rev-vdW-DF2 run on pyridine adsorbed on bare Pd(111), coverage 0.95 per nm², intact finished: minimum N-Pd distance between adsorbate N and surface Pd = 2.15 angstrom